## Zr3Te in I-4
DFT (r2SCAN) results
volume: 23 Å³/atom